First-principles data

crystal	system	method	remark	quadrupole coupling C_Q of ⁶⁷Zn [MHz]	field-gradient asymmetry η
low-density a-InGaZnO₄ (ρ = 5.24 g/cm³)	Zn atom (neighbours O at 1.87, 1.90 and 1.92 Å; nearest metal Ga at 3.15 Å; 2.96 Å from the defect) at an O vacancy (charge +2; the missing O was bonded to 1 In and 2 Zn; nearest metals Zn at 2.2 Å, In at 2.4 Å, Zn at 3.0 Å, Ga at 3.1 Å and Ga at 3.2 Å)	HSE06 on r2SCAN geometries	such values missed their lab check; a learned potential made the glass	53.5	0.17